Formula; Space group; Case; Theory; Remark; Polycrystalline shear wave velocity [km s⁻¹]; Debye temperature from elastic constants [K]
CuZrF6; P21/c; -; SevenNet-l3i5 (machine-learned potential); -; 1.901; 255.1
AlInPSb; P2221; -; optPBE-vdW; -; 2.554; 277.9
In2Au4SbBi; Cmme; -; PET-MAD-S 1.6 (machine-learned potential); -; 0.948; 112.1
Sr2RhMnN; P4/mmm; -; DFT-PBEsol; -; 2.524; 300.8
NbTaCN; Cm; -; SevenNet-l3i5 (machine-learned potential); -; 3.079; 459.6
MnKAs; P4/nmm; at 4.5 GPa; DFT-PBEsol; -; 2.156; 268.0
Sr4PSbICl; P1; -; SevenNet-l3i5+D3(BJ) (machine-learned potential); -; 1.853; 189.8
Lu2SSe2; C2/m; C2/m order; SevenNet-l3i5 (machine-learned potential); -; 2.001; 221.2
La3GeS2; C2/c; -; PET-OMAD-S (machine-learned potential); -; 1.899; 213.7
Al2Ir2Fe2MnTi; Fmm2; -; PET-OMat-S (machine-learned potential); -; 3.179; 448.2
USb2; P4/nmm; -; DFT-PBEsol; not the ground state; 1.902; 214.7
AlGa5N6; Pmm2; -; DFT-PBEsol; -; 4.371; 646.3
Al4NP2Sb; P1; -; PET-OMAD-S (machine-learned potential); -; 3.324; 406.6
Ru2Cr2Ti2ZrHf; P-4m2; -; DFT-r2SCAN; doubtful; 2.939; 387.0
MgScCuZn; P-43m; -; PET-MAD-S 1.6 (machine-learned potential); -; 2.785; 358.1
PNO; Cc; -; DFT-r2SCAN; -; 4.656; 654.4